Simulation summary

When an O atom (neighbours Ga at 1.84 Å (which has 4 O), Ga at 2.09 Å (5 O), Zn at 2.25 Å (5 O), In at 2.25 Å (6 O)) in InGaZnO4 (amorphous) (defect-free, melt-quenched sample 1) is calculated with r²SCAN (remark: not checked against measurements; a learned potential made the glass), the O 1s XPS binding energy shift (initial-state approximation) referenced to the mean of all O sites in the defect-free film is -0.18 eV.
When an O atom (bonded to 1 In, 2 Ga and 1 Zn; 2.98 Å from the defect) at an O vacancy holding one H (charge -1; as H on metal; the missing O was bonded to 2 In and 1 Ga; nearest metals Ga at 1.7 Å, In at 2.1 Å, Zn at 2.7 Å, In at 3.4 Å and Zn at 3.5 Å) in amorphous In-Ga-Zn oxide (In:Ga:Zn = 4:2:3) is calculated with r²SCAN (remark: not checked against measurements; a learned potential made the glass; it may ionize in a larger cell; metals trap two of the electrons, and in HSE06 such forms are almost never as stable as charge +1; includes a lasting rearrangement of the glass; without the cell's charged background, about 0.2 eV higher per unit of positive charge; with the core hole its sign may differ), the O 1s XPS binding energy shift (initial-state approximation) referenced to the mean of all O sites in the defect-free film is 0.34 eV and the initial-state oxygen 1s core-electron binding energy minus that of the same atom without the defect is 0.02 eV.
When an O atom (bonded to 1 In and 3 Zn; 3.88 Å from the defect) at interstitial H (charge -1; as a hydroxyl; nearest metals Zn at 2.2 Å, In at 2.4 Å, Zn at 2.5 Å, In at 2.6 Å and Zn at 2.6 Å) in indium zinc oxide (amorphous, 1 In per 3 Zn) is calculated with r²SCAN (remark: not checked against measurements; a learned potential made the glass; it may ionize in a larger cell; metals trap two of the electrons, and in HSE06 such forms are almost never as stable as charge +1; includes a lasting rearrangement of the glass; without the cell's charged background, about 0.2 eV higher per unit of positive charge; with the core hole its sign may differ), the O 1s XPS binding energy shift (initial-state approximation) referenced to the mean of all O sites in the defect-free film is -0.05 eV and the initial-state oxygen 1s core-electron binding energy minus that of the same atom without the defect is 0.02 eV.
We ran r²SCAN on an O atom (bonded to 1 Ga and 2 Zn; 3.70 Å from the defect) at an O vacancy (charge +2; the missing O was bonded to 1 In, 1 Ga and 2 Zn; nearest metals Zn at 2.4 Å, Zn at 2.4 Å, Ga at 2.6 Å, Zn at 3.3 Å and Ga at 3.4 Å) in amorphous In-Ga-Zn-O (In:Ga:Zn = 1:1:2) (remark: not checked against measurements; a learned potential made the glass; includes a lasting rearrangement of the glass; without the cell's charged background, about 0.2 eV higher per unit of positive charge; with the core hole its sign may differ) and found that its O 1s XPS binding energy shift (initial-state approximation) referenced to the mean of all O sites in the defect-free film is 0.04 eV and its initial-state oxygen 1s core-electron binding energy minus that of the same atom without the defect is 0.12 eV.